Calculated properties

LAK on r²SCAN geometries gives a Ga atom (bonded to 4 O; 3.37 Å from the defect) at an O vacancy holding one H (charge +1; as H on metal; the missing O was bonded to 2 In and 2 Zn; nearest metals In at 2.0 Å, Zn at 2.2 Å, In at 2.2 Å, Zn at 2.3 Å and Ga at 3.4 Å) in low-density amorphous InGaZnO4 (5.24 g/cm³) (remark: such values missed their lab check; a learned potential made the glass) a quadrupole coupling C_Q of ⁷¹Ga of 23.9 MHz.